Computed values

cubic Ag2As2O7 (Fd-3m, no. 227) was studied in r2SCAN meta-GGA, where its vibrational entropy S_vib at T = 50 K equals 11 J/(mol K). Within r2SCAN+U, monoclinic MnMgP2O7 (C2, no. 5) is found to have a vibrational entropy S_vib at T = 50 K of 10 J/(mol K). Within r2SCAN+U, serrabrancaite (MnPO4·H2O) is found to have a vibrational entropy S_vib at T = 50 K of 5.4 J/(mol K). beta-lithium metatitanate (Li2TiO3) was studied in r2SCAN meta-GGA, where its vibrational entropy S_vib at T = 50 K equals 2.4 J/(mol K).